Calculated properties

Sc$_4$RhCu$_2$Ga (space group No. 166), (10$\bar{1}$0) surface, 5.3 Å film by HSE06 (remark: doubtful: it includes the strain energy of another functional's geometry) → surface energy 1.58 J/m2
SrNiCu2Ga4 (space group R-3m), (10-10) surface, 4.7 Å film by r2SCAN → surface energy 0.96 J/m2